{"compound": "Ca2Co2BSi", "space_group": "Immm", "system": "(100)-plane biaxial strain: -3%", "method": "TASK", "density of states within about 0.2 eV of the Fermi level [states/eV per atom]": 0.403}
{"compound": "Hf2RuAl3", "space_group": "R-3m", "method": "HISS", "density of states within about 0.2 eV of the Fermi level [states/eV per atom]": 0.500}
{"compound": "Sn3Si4C3", "space_group": "R3m", "system": "(0001)-plane biaxial strain: +3%", "method": "mBEEF", "remark": "doubtful", "density of states within about 0.2 eV of the Fermi level [states/eV per atom]": 0.064}
{"compound": "BaRhGa3", "space_group": "I4mm", "method": "hybrid DFT (HSE06)", "density of states within about 0.2 eV of the Fermi level [states/eV per atom]": 0.506}
{"compound": "LaRu2SiAs", "space_group": "I4mm", "system": "(001)-plane biaxial strain: +0.5%", "method": "HISS", "density of states within about 0.2 eV of the Fermi level [states/eV per atom]": 0.305, "energy relative to the unstrained cell [meV/atom]": 0.967, "mean in-plane stress, positive in tension [GPa]": 1.768}
{"compound": "HfPt3B", "space_group": "Pm-3m", "method": "mBEEF", "density of states within about 0.2 eV of the Fermi level [states/eV per atom]": 0.710}
{"compound": "CaNi3Al2", "space_group": "P6/mmm", "system": "at 4 gigapascals", "method": "LAK", "remark": "doubtful", "density of states within about 0.2 eV of the Fermi level [states/eV per atom]": 0.379}
{"compound": "Sr5Mg", "space_group": "P-62m", "system": "lattice fixed to that of Ca5Mg", "method": "HISS+SOC", "remark": "doubtful: the average over energy may be far from the value at the Fermi level itself, and can even change the other way", "density of states within about 0.2 eV of the Fermi level [states/eV per atom]": 0.721}
{"compound": "Ir5Au", "space_group": "P4/mmm", "method": "optB88-vdW", "density of states within about 0.2 eV of the Fermi level [states/eV per atom]": 1.013}
{"compound": "Rh2Sb", "space_group": "Fm-3m", "method": "BEEF-vdW", "density of states within about 0.2 eV of the Fermi level [states/eV per atom]": 0.454, "mean Fermi velocity [10⁵ m/s]": 6.585}
{"compound": "B1 indium nitride", "system": "shear strain of +6.75% between the [110] and [001] directions", "method": "DFT-PBEsol", "density of states within about 0.2 eV of the Fermi level [states/eV per atom]": 0.024, "energy relative to the unstrained cell [meV/atom]": 22.19, "shear stress [GPa]": 8.424}
{"compound": "LaCoAl4Ge2", "space_group": "R-3m", "method": "DFT-PBEsol", "density of states within about 0.2 eV of the Fermi level [states/eV per atom]": 0.382, "shear modulus (Hill average) [GPa]": 49.39, "Young's modulus (Hill average) [GPa]": 125.3, "elastic constant C11 [GPa]": 156.0, "elastic constant C12 [GPa]": 59.11, "elastic constant C13 [GPa]": 56.21}
{"compound": "Zr3ON", "space_group": "R-3", "method": "DFT-PBEsol", "density of states within about 0.2 eV of the Fermi level [states/eV per atom]": 0.492, "shear modulus (Hill average) [GPa]": 114.3, "Young's modulus (Hill average) [GPa]": 288.1, "elastic constant C11 [GPa]": 359.2, "elastic constant C12 [GPa]": 107.8, "elastic constant C13 [GPa]": 133.1}
{"compound": "W2VC2Si", "space_group": "Amm2", "method": "DFT-PBEsol", "density of states within about 0.2 eV of the Fermi level [states/eV per atom]": 0.511, "shear modulus (Hill average) [GPa]": 116.1, "Young's modulus (Hill average) [GPa]": 304.9, "Drude plasma energy (mean over directions) [eV]": 3.064, "resistivity times mean free path, ρλ (mean over directions) [10⁻¹⁶ Ω m²]": 17.21, "Poisson's ratio (Hill average)": 0.313}
{"compound": "ScIrSi3", "space_group": "I4mm", "method": "DFT-PBEsol", "density of states within about 0.2 eV of the Fermi level [states/eV per atom]": 0.316, "shear modulus (Hill average) [GPa]": 42.06, "Young's modulus (Hill average) [GPa]": 114.6, "elastic constant C11 [GPa]": 177.9, "elastic constant C12 [GPa]": 101.7, "elastic constant C13 [GPa]": 113.8}
{"compound": "Hf4C", "space_group": "Pm-3m", "method": "DFT (LDA)", "remark": "doubtful", "density of states within about 0.2 eV of the Fermi level [states/eV per atom]": 1.105}
{"compound": "Ba2IrO4", "space_group": "I4/mmm", "method": "LAK", "density of states within about 0.2 eV of the Fermi level [states/eV per atom]": 0.504}
{"compound": "V2Al", "space_group": "I4/mmm", "method": "rev-vdW-DF2", "density of states within about 0.2 eV of the Fermi level [states/eV per atom]": 0.925, "mean Fermi velocity [10⁵ m/s]": 2.788}
{"compound": "MgPt2Ni", "space_group": "Cmmm", "system": "+4.5% shear strain between [010] and [100]", "method": "AM05", "density of states within about 0.2 eV of the Fermi level [states/eV per atom]": 0.986, "mean Fermi velocity [10⁵ m/s]": 3.555, "largest spin moment on one atom [μB]": 0.000, "energy relative to the unstrained cell [meV/atom]": 9.913, "shear stress [GPa]": 5.126}
{"compound": "Ni2AuCd", "space_group": "P4/mmm", "method": "hybrid DFT (HSE06)", "density of states within about 0.2 eV of the Fermi level [states/eV per atom]": 0.358, "mean Fermi velocity [10⁵ m/s]": 6.661}
{"compound": "Ta5V", "space_group": "P-3m1", "method": "MS-PBEl", "remark": "doubtful", "density of states within about 0.2 eV of the Fermi level [states/eV per atom]": 1.343}
{"compound": "Sc3LiIn3Si2", "space_group": "P-62m", "method": "AM05", "density of states within about 0.2 eV of the Fermi level [states/eV per atom]": 0.470}
{"compound": "Zr4Mo", "space_group": "C2/m", "method": "r2SCAN+SOC", "density of states within about 0.2 eV of the Fermi level [states/eV per atom]": 1.030}
{"compound": "Y3CuAl5", "space_group": "P-62m", "method": "hybrid DFT (HSE06)", "density of states within about 0.2 eV of the Fermi level [states/eV per atom]": 0.348}
{"compound": "NbCo2Ni", "space_group": "P4/mmm", "method": "DFT (r2SCAN)", "density of states within about 0.2 eV of the Fermi level [states/eV per atom]": 0.316, "mean Fermi velocity [10⁵ m/s]": 3.685, "spin polarisation near the Fermi level [%]": -77.70, "largest spin moment on one atom [μB]": 0.652}
{"compound": "ZrWAlC", "space_group": "P-3m1", "method": "BEEF-vdW", "density of states within about 0.2 eV of the Fermi level [states/eV per atom]": 0.369}
{"compound": "LaScSe2", "space_group": "R3m", "system": "on the lattice of YScSe2", "method": "DFT-PBEsol", "density of states within about 0.2 eV of the Fermi level [states/eV per atom]": 0.374, "mean Fermi velocity [10⁵ m/s]": 3.670, "Drude plasma energy (mean over directions) [eV]": 2.662, "resistivity times mean free path, ρλ (mean over directions) [10⁻¹⁶ Ω m²]": 32.16, "resistivity times mean free path, ρλ (in the basal plane) [10⁻¹⁶ Ω m²]": 28.31, "resistivity times mean free path, ρλ (along c) [10⁻¹⁶ Ω m²]": 44.14}
{"compound": "Mo4SnPN2", "space_group": "P-6m2", "method": "DFT (r2SCAN)", "density of states within about 0.2 eV of the Fermi level [states/eV per atom]": 0.390}
{"compound": "Fe4TiSi3", "space_group": "P4/mmm", "method": "LDA (VWN)", "density of states within about 0.2 eV of the Fermi level [states/eV per atom]": 0.273}
{"compound": "Ga3AlN2Sb2", "space_group": "Cmm2", "method": "DFT (LDA)", "density of states within about 0.2 eV of the Fermi level [states/eV per atom]": 0.296}
{"compound": "Ta2Mo2CN", "space_group": "Imm2", "method": "BEEF-vdW", "density of states within about 0.2 eV of the Fermi level [states/eV per atom]": 0.459}
{"compound": "Ta3WCo2", "space_group": "Fmm2", "method": "DFT-PBEsol", "density of states within about 0.2 eV of the Fermi level [states/eV per atom]": 0.866}